amorphous Ge22Ga14Te64
functional: r2SCAN+rVV10
remark: a learned potential made the glass
density: 5.378 g/cm³
Young's modulus: 25.1 GPa
mean coordination: 2.88
mean bond length: 2.671 Å
formation energy: -0.0689 eV/atom

non-crystalline 56.5SiO$_{2}$–17.6Sc$_{2}$O$_{3}$–25.9MgO (mol%)
functional: DFT-HSE06
remark: a learned potential made the glass
calculated gap with tail states: 5.46 eV

non-crystalline 90.1SiO$_{2}$–9.9Al$_{2}$O$_{3}$ (mol%)
functional: r2SCAN+rVV10
remark: a learned potential made the glass
density: 2.277 g/cm³
Young's modulus: 71.4 GPa
mean coordination of the cations: 4.01
mean bond length: 1.639 Å
formation energy: -2.99 eV/atom

non-crystalline Hf$_{0.9}$Al$_{0.1}$O$_{1.121}$N$_{0.552}$
functional: DFT-r2SCAN
remark: a learned potential made the glass
static dielectric constant: 21.1

amorphous Ge17Te54Se20S9
functional: r2SCAN with HSE06's shift
remark: a learned potential made the glass; this method failed a lab check: Tauc gap, between like materials
calculated Tauc gap: 0.804 eV

amorphous La48Si47Y5 oxide
functional: a learned potential
density: 4.630 g/cm³
number density: 68.03 atoms/nm³
mean coordination of the cations: 5.753

non-crystalline 44.2In$_{2}$O$_{3}$–45ZnO–10.9Al$_{2}$O$_{3}$ (mol%)
functional: DFT-r2SCAN
remark: a learned potential made the glass
static dielectric constant: 14.8

amorphous In34Sn34Zn32 oxide
functional: r2SCAN+rVV10
remark: a learned potential made the glass
density: 6.545 g/cm³
Young's modulus: 113 GPa
mean coordination of the cations: 5.35
mean bond length: 2.085 Å
formation energy: -1.72 eV/atom

amorphous Fe64Ni18B10P8
functional: DFT-r2SCAN
remark: a learned potential made the glass
density: 7.483 g/cm³
mean coordination: 12.2
mean bond length: 2.508 Å
formation energy: -0.0396 eV/atom

non-crystalline 54.3SiO$_{2}$–37MgO–8.7Al$_{2}$O$_{3}$ (mol%)
functional: DFT-r2SCAN
remark: a learned potential made the glass
static dielectric constant: 6.26

non-crystalline Ge$_{22}$S$_{78}$
functional: DFT-r2SCAN
remark: a learned potential made the glass
static dielectric constant: 5.26

non-crystalline 50SiO$_{2}$–39ZnO–11TiO$_{2}$ (mol%)
functional: DFT-r2SCAN
remark: a learned potential made the glass
static dielectric constant: 7.37

non-crystalline 47.1Al$_{2}$O$_{3}$–21B$_{2}$O$_{3}$–31.9SiO$_{2}$ (mol%)
functional: DFT-r2SCAN
remark: a learned potential made the glass
static dielectric constant: 6.54

non-crystalline 33.3Al$_{2}$O$_{3}$–48MgO–18.7SiO$_{2}$ (mol%)
functional: a learned potential
density: 2.802 g/cm³
number density: 83.31 atoms/nm³
mean coordination of the cations: 4.428

amorphous Zn50Si30W20 oxide
functional: r2SCAN+rVV10
remark: a learned potential made the glass
density: 4.726 g/cm³
Young's modulus: 59.1 GPa
mean coordination of the cations: 4.32
mean bond length: 1.846 Å
formation energy: -2.23 eV/atom

non-crystalline Si$_{0.56}$Ba$_{0.34}$B$_{0.1}$O$_{1.073}$N$_{0.358}$
functional: r2SCAN+rVV10
remark: a learned potential made the glass
mean bond length: 2.242 Å
formation energy: -2.59 eV/atom

amorphous Al40Ga30Zn20Mg10 oxide
functional: r2SCAN with HSE06's shift
remark: a learned potential made the glass
refractive index at 633 nm: 1.773

non-crystalline Si$_{0.51}$Al$_{0.31}$Y$_{0.18}$O$_{1.388}$N$_{0.245}$
functional: DFT-r2SCAN
remark: a learned potential made the glass
formation energy: -2.827 eV/atom

non-crystalline Sb$_{21}$Ge$_{12}$S$_{54}$Se$_{13}$
functional: r2SCAN+rVV10
remark: a learned potential made the glass
density: 3.705 g/cm³
Young's modulus: 19.2 GPa
mean coordination: 2.54
mean bond length: 2.394 Å
formation energy: -0.194 eV/atom

non-crystalline 89.5ZrO$_{2}$–10.5Sc$_{2}$O$_{3}$ (mol%)
functional: DFT-r2SCAN
remark: a learned potential made the glass
static dielectric constant: 23.3

non-crystalline Ge$_{31}$Si$_{28}$Se$_{33}$Te$_{8}$
functional: r2SCAN with HSE06's shift
remark: a learned potential made the glass
refractive index at 1550 nm: 3.398

non-crystalline 43ZrO$_{2}$–16.3La$_{2}$O$_{3}$–25.6SiO$_{2}$–15.1HfO$_{2}$ (mol%)
functional: r2SCAN+rVV10
remark: a learned potential made the glass
density: 5.487 g/cm³
Young's modulus: 104 GPa
mean coordination of the cations: 5.94
mean bond length: 2.176 Å
formation energy: -3.56 eV/atom

non-crystalline 32.4ZnO–31.3SnO$_{2}$–24.6ZrO$_{2}$–11.7Al$_{2}$O$_{3}$ (mol%)
functional: r2SCAN with HSE06's shift
remark: a learned potential made the glass
refractive index at 633 nm: 1.978

amorphous Si oxynitride with 11% N
functional: r2SCAN+rVV10
remark: a learned potential made the glass
density: 2.335 g/cm³
Young's modulus: 83.4 GPa
mean coordination of the cations: 3.97
mean bond length: 1.637 Å
formation energy: -2.69 eV/atom